- α-cristobalite SiO2(101) with 2.4 OSiMe3 and 2.4 OH per nm², recoil ejection of CH3 from the surface, whole CH3 group kicked along the outward surface normal, 1 C–Si bond to the surface, group's C atom 1.00 Å below the topmost atom, 1.63 nm² cell, 0 K: DFT-r2SCAN length of its C-Si bond to the surface (before the kick) 1.86 Å, mean C-H bond length within the group (before the kick) 1.09 Å, total Bader charge of the group (before the kick) -0.67 e, Bader charge of the kicked C (before the kick) -0.78 e, mean Bader charge of the Si bonded to it (before the kick) 2.89 e